First-principles data

Task: estimate the HSE06 on r2SCAN geometries result for an O atom (bonded to 2 In, 1 Ga and 1 Zn; 2.45 Å from the defect) at interstitial H (charge +1; as a hydroxyl; nearest metals Ga at 2.6 Å, In at 2.6 Å, In at 2.6 Å, In at 3.0 Å and Zn at 3.2 Å) in amorphous In-Ga-Zn oxide (In:Ga:Zn = 3:1:1) (remark: such values missed their lab check; a learned potential made the glass).
Answer: electric quadrupole coupling constant C_Q of the O-17 nucleus 3.18 MHz

Q: What does rev-vdW-DF2 give for Ti(OiPr)4 adsorbed on bare Ir(111) (coverage 0.63 per nm², intact)?
A: The minimum O-Ir distance between adsorbate O and surface Ir is 2.21 Å.

Task: estimate the PBE0-D3(BJ)//ωB97X-D3(BJ) result for the gas-phase reaction between RuCl₂(CO)₃ and SiH₃ yielding RuCl(CO)₃ and SiH₃Cl by abstraction (remark: the same calculation in ωB97M-V missed its lab check on transition metals' reaction enthalpies).
Answer: H(products) − H(reactants) at 298 K -153.0 kJ mol⁻¹

Q: What does r2SCAN+rVV10 give for (1,3-cyclohexadiene)(p-cymene)ruthenium adsorbed on a full inhibitor layer of (dimethylamino)trimethylsilane (bound by SiMe3(NMe2) + H* → SiC3H9* + C2H7N; 2.8 per nm²) on amorphous SiO₂ with 4.1 OH per 100 Å² of surface (surface cell area 1.45 nm²) (remark: not checked against measurements; one patch of a glass that a learned potential made; the slab has a lower form)?
A: The adsorption energy for molecular (undissociated) adsorption, negative if favorable is -0.68 eV.

Task: estimate the r2SCAN+rVV10//rev-vdW-DF2 result for the reaction Cu(hfac)2* → Cu(hfac)* + hfac* on Al-terminated θ-CuAl2(001) precovered with 3.8 C2H5 per nm² (1.83 nm² cell, hfac: hexafluoroacetylacetonate) (remark: the same calculation in rev-vdW-DF2 missed its lab check on clean surfaces' barriers; the surface itself rearranges; further bonds break past the saddle).
Answer: activation energy (E_a) relative to the adsorbed reactant state 0.38 eV, apparent activation energy relative to the gas-phase reactant -4.63 eV and change in apparent activation energy relative to the clean surface, both measured from the gas phase 1.33 eV

Q: What does r2SCAN-D4//ωB97X-D3(BJ) give for dissociative ionization of gaseous C₂F₅Cl into C₂F₅ + Cl⁺ + 2 e⁻ by electron impact (parent molecule: chloropentafluoroethane)?
A: The thermodynamic energy threshold E_thr at 0 K is 16.52 eV.

Task: estimate the r2SCAN+rVV10 result for a C atom (in C9H24HfN3; bonded to 3 H and C; one of 3 alike) of the adsorbed product of the step O-H* + Hf(NEtMe)4 → O-Hf(NEtMe)3* + HNEtMe on hydroxylated α-Al₂O₃(0001) slab carrying 15.3 bridging OH groups per square nanometer of surface (0.73 nm⁻² coverage) (remark: the product may have lower forms).
Answer: bond length d(C-H) 1.09 Å, bond distance R(C–C) 1.53 Å and height h above the top non-H atom of the adsorbate-free slab 3.4 Å

Task: estimate the DFT (r2SCAN) result for a Zn atom (bonded to 4 O at 1.89 to 2.07 Å) in InGaZnO₄ in a low-density amorphous state at 4.75 g/cm³ (defect-free quenched configuration #4) (remark: such values missed their lab check; a learned potential made the glass).
Answer: ⁶⁷Zn quadrupolar coupling constant C_Q -20.5 MHz and η (EFG) 0.62

Task: estimate the r2SCAN+rVV10 result for In4 cluster on Ta(110) (energetically preferred 3D or upright adsorption geometry).
Answer: smallest In-In separation within the cluster 2.82 Å, shortest interatomic distance to Ta in the surface 2.82 Å, net Bader charge of the cluster -0.38 e, m_s of the cluster (Hirshfeld, net) 0.0 Bohr magnetons and E_adh (vs. isolated cluster at its as-adsorbed geometry, positive if bound) 8.26 eV

Task: estimate the r2SCAN+rVV10 result for w-Al₀.₇₅Sc₀.₂₅N:La with La at 16.7% of cation sites ((0001)-oriented film at +3% biaxial strain, single Al₂₈Sc₁₂La₈N₄₈ special quasirandom structure, monodomain) (remark: not checked against measurements).
Answer: piezoelectric tensor component e33 2.59 C m⁻², piezoelectric tensor component e31 -0.57 C m⁻², piezoelectric tensor component e15 -0.36 C m⁻² and e31,f -2.23 C m⁻²

Task: estimate the r2SCAN+rVV10 result for a free-standing wurtzite (P6_3mc) ZnO(101̄0) slab with 4 cation layers (bare surfaces) (remark: this method missed its lab check).
Answer: percent change in the distance between cation planes 1 and 2 with respect to the bulk (counting inward from each surface and averaging the two) -3.6 % and percent change in the distance between cation planes 2 and 3 with respect to the bulk (counting inward from each surface and averaging the two) -1.1 %

Task: estimate the DFT (r2SCAN) result for an yttrium vacancy adjacent to an aluminum substitutional on yttrium in bixbyite yttrium oxide (charge -3, C1 symmetry, local vibrational mode: the 2nd highest of 2 found about its light atoms, mostly of atoms other than the defect's Al) (remark: its lab check passed, but had no case like this).
Answer: wave number within the harmonic approximation 701 cm^-1 and harmonic frequency ω with an O atom 1.82 Å away from the defect's Al labeled as ¹⁸O instead of ¹⁶O 680 cm^-1

Task: estimate the RPBE result for the asymmetric 46.4° grain boundary (12 -11 5)/(16 -3 -5) (Σ29) in CsCl-type RuAl (remark: not checked against measurements).
Answer: grain-boundary energy γ_GB 1.64 J/m2

Task: estimate the ωB97X-D3(BJ) result for gaseous NbO2Br⁻ (doublet, anion of: bromodioxoniobium).
Answer: Nb–O distance (center to ligand) 1.742 Å, Nb–Br interatomic distance 2.566 Å, angle Br-Nb-O 120 ° and θ(O–Nb–O) 112 °

Q: What does r2SCAN-D4//ωB97X-D3(BJ) give for the gas-phase electron-impact dissociative ionization e + MoCl₂(CO)₃ → MoCl(CO)₃⁺ + Cl + 2e (remark: not checked against measurements; a ground state's spin is unsure)?
A: The thermodynamic energy threshold E_thr at 0 K is 11.63 eV.

Q: What does r2SCAN ΔSCF on r2SCAN+rVV10 geometries give for a C atom (bonded to O and Ru, and to 3 Ru of the surface; one of 3 alike) of intact adsorbed tricarbonyl(1,3-cyclohexadiene)ruthenium on Ru(0001) with a quarter monolayer of atomic oxygen adsorbed at hcp hollows in a (2×2) arrangement (0.99 nm⁻² coverage) (remark: its lab check passed, but had no case like this)?
A: The C 1s binding energy (referenced to the Fermi level, calibrated to one measured line) is 285.47 eV.

Task: estimate the DFT (r2SCAN) result for a regular In–O linkage near the interface of an amorphous Al₂O₃ film on a bixbyite In₂O₃(001) surface (0.3 Å into the amorphous Al2O3 from interface 1, total charge 0, reaction: In-O + H2 → In-H + H-O) (remark: one path at one site in one model; the bonds that change differ from those named; the products have a lower arrangement; only H's modes are counted; not checked against measurements).
Answer: ΔE_ZPE‡ (forward, H) -0.054 eV, change in forward barrier height due to zero-point energy, deuterated -0.038 eV, ZPE correction to the reverse activation energy (H) -0.096 eV, ΔZPE‡_rev (D) -0.068 eV, change in reaction energy due to zero-point energy, for hydrogen 0.042 eV and reaction ZPE change, products minus reactants, with D 0.030 eV

Q: What does r2SCAN+rVV10 on rev-vdW-DF2 geometries give for an ordered monolayer of the amine C4H11N (R-NH2 → RNH2*, R = butyl) on clean W(110) (surface density 3.54 molecules per nm², 1 in each cell) (remark: this kind of calculation missed its lab check; such changes were mostly too negative)?
A: The ΔWF upon coating is -2.69 eV.

Task: estimate the DFT (r2SCAN) result for an O atom (bonded to 3 In; to 4 In without the defect; 2.58 Å from the defect) at an O vacancy holding one H (charge +1; as H on metal; the missing O was bonded to 4 In; nearest metals In at 1.8 Å, In at 2.6 Å, In at 2.6 Å, In at 3.6 Å and In at 3.6 Å) in amorphous In2O3 (remark: not checked against measurements; a learned potential made the glass; includes a lasting rearrangement of the glass; without the cell's charged background, about 0.2 eV higher per unit of positive charge; with the core hole its sign may differ).
Answer: initial-state O 1s core-level binding energy shift relative to the O average in the defect-free film 0.16 eV and initial-state O 1s core-level binding energy shift relative to the same atom in the defect-free structure -0.32 eV

Q: What does r2SCAN+rVV10 give for a surface O atom (bonded to 3 Hf, and to Hf of the adsorbate; 1.2 Å below the adsorbate-free surface's top heavy atom) beside reacted HfCl4 (split into Cl3Hf (on Hf and O) and Cl (on Hf)) on hydroxylated monoclinic HfO₂(1̄11) surface (2.3 terminal OH/nm², 2.3 bridging OH/nm²) (0.76 nm⁻² coverage) (remark: other products may be lower)?
A: The length of the shortest oxygen–hafnium bond is 2.16 Å, the largest bonded O–Hf distance is 2.43 Å and the O–Hf bond length to the adsorbate is 2.21 Å.

Task: estimate the r2SCAN+rVV10//rev-vdW-DF2 result for the bond scission of adsorbed SiCl(CH₃)₃ that gives Si(CH₃)₃* and Cl* on cobalt (0001) (remark: not checked against measurements).
Answer: surface reaction energy ΔE, each adsorbate in its own cell -1.02 eV

Task: estimate the ωB97X-D3(BJ) result for gaseous GeCl(OH)3⁻ (doublet, anion of: chlorotrihydroxygermane).
Answer: q_Hirshfeld(Ge) 0.32 e, q_Hirshfeld(Cl) -0.51 e, lowest Hirshfeld group charge among the hydroxyl ligands -0.28 e, highest charge on one hydroxyl ligand from Hirshfeld population analysis -0.27 e, Hirshfeld ρ_s(Ge) 0.57 and Hirshfeld ρ_s(Cl) 0.16

Task: estimate the r2SCAN+rVV10 result for H₂S/SrO-terminated tetragonal SrTiO₃(001) (clean) (undissociated, 0.83 molecules/nm²) (remark: not checked against measurements; the real surface's reconstruction is left out; at best metastable, as a reacted form is lower in r2SCAN+rVV10).
Answer: energy of adsorption, negative when adsorption is favorable -0.47 eV

Task: estimate the RPBE//rev-vdW-DF2 result for the dissociation of adsorbed acac into adsorbed CH₃C(O)CC(CH₃)O and H on Mo(110) (acac: acetylacetonate).
Answer: activation energy (E_a) relative to the adsorbed reactant state 0.58 eV